DFT results

According to r2SCAN+rVV10, a top Pd atom (originally bonded to 4 Cl) carrying 1 en (en = ethylenediamine) on α-PdCl2(110) (1.55 nm² cell) has a Bader charge of the Pd atom of 0.73 e, a total Bader charge of the ligands of 0.49 e, an outward displacement of the Pd atom of 1.41 Å, a length of the Pd atom's shortest bond to the surface of 2.31 Å and a number of the Pd atom's remaining bonds to the surface of 2.